Calculated properties

At the HSE06 level, Zn3AuCa2 (R-3m, rhombohedral) shows a lowest optical phonon at the zone centre (negative if imaginary) of 71.51 cm⁻¹.
At the PBEsol level, ZnK4Sb2 (R-3m, rhombohedral) (under biaxial strain of -1% in the (10-10) plane) shows a lowest optical phonon at the zone centre (negative if imaginary) of 23.73 cm⁻¹.
According to PBEsol, GaAgSe2O8 (C2/m, monoclinic) (under biaxial strain of -2% in the (001) plane) has a lowest optical phonon at the zone centre (negative if imaginary) of 37.62 cm⁻¹.
At the PBEsol level, Ga2B2P3Sb (R3m, rhombohedral) shows a lowest optical phonon at the zone centre (negative if imaginary) of 66.79 cm⁻¹, a mean lattice thermal conductivity at 300 K of 30.71 W/(m K), a lattice thermal conductivity across the c axis at 300 K of 36.20 W/(m K) and a mean lattice thermal conductivity at 300 K with a single isotope of each element of 32.13 W/(m K).
According to r²SCAN, ordered Ta0.75Nb0.25Pd2 (C2/m, monoclinic) has a lowest optical phonon at the zone centre (negative if imaginary) of 94.31 cm⁻¹.
According to MACE-MPA-0 (machine-learned potential), HfAuZn2 (F-43m) has a lowest optical phonon at the zone centre (negative if imaginary) of 105.1 cm⁻¹.
According to PBEsol, VMoCr2N4 (P3m1, trigonal) (+2.4% equibiaxial strain in (0001), other strain components zero) has a lowest optical phonon at the zone centre (negative if imaginary) of 149.7 cm⁻¹.
At the rVV10 level, SnSeTe (P-3m1, trigonal) (under biaxial strain of +1.5% in the (0001) plane) shows a lowest optical phonon at the zone centre (negative if imaginary) of 34.09 cm⁻¹.